crystal; symmetry; method; remark; formation enthalpy [eV per atom]
KAuH2O2; Pm; SCAN; doubtful: it includes the strain energy of another functional's geometry; -0.84